Simulation summary

potassium copper telluride KCuTe (P6$_3$/mmc, #194), (11$\bar{2}$0) surface plane, 6.6 Å film; LDA; ionization potential 4.30 eV
Sr2AuN (R-3m), (11-20) surface, 5.7 Å film; r2SCAN; ionization potential 2.73 eV
Cs$_2$Cd$_2$SPo$_2$(010) slab (C2/m, #12), 9.4 Å film; PBEsol; ionization potential 4.64 eV
Ag$_2$HgGeSSe$_3$(010) slab (Cm, #8), 12.4 Å film; HISS; ionization potential 6.71 eV
GeBiTe$_3$ (P$\bar{3}$1m, #162), ultrathin sheet, 2 layers; r2SCAN+D3(BJ); ionization potential 5.23 eV
Ba$_2$Ag$_2$AsSb(11$\bar{2}$0) slab (P$\bar{6}$m2, #187), 7.0 Å film; SG4; ionization potential 3.52 eV
magnesium yttrium telluride MgY$_2$Te$_4$ (C2/m, #12), (010) surface plane, 6.4 Å film; HSE06; ionization potential 5.55 eV
MgCd$_2$SSe$_2$(001) slab (Immm, #71), 11.7 Å film; PBEsol; ionization potential 5.38 eV
indium chromium sulfide InCrS$_3$ (Cmc2$_1$, #36), ultrathin sheet, 2 layers; rVV10; ionization potential 6.08 eV
Ga$_2$BAs$_2$Sb(100) slab (Imm2, #44), 9.7 Å film; PBEsol; ionization potential 5.06 eV
Sc$_2$GeTe$_4$(100) slab (I$\bar{4}$m2, #119), 5.8 Å film; PBEsol; ionization potential 4.94 eV
CuPt-ordered In$_2$PAs(11$\bar{2}$0) slab, 4.2 Å film; PBEsol; ionization potential 5.24 eV
silver sulfide AgS$_2$ (Fmmm, #69), ultrathin sheet, 2 layers; MVS; ionization potential 5.68 eV
titanium iron antimonide Ti$_2$Fe$_3$Sb$_2$ (R3m, #160), (11$\bar{2}$0) surface plane, 4.2 Å film; r2SCAN+rVV10; ionization potential 4.24 eV
PdAgF4 (P21/c), (001) surface, 11.2 Å film; PBEsol; ionization potential 6.82 eV
SrSiAs$_2$(110) slab (I$\bar{4}$2d, #122), 12.6 Å film; HSE06; ionization potential 4.43 eV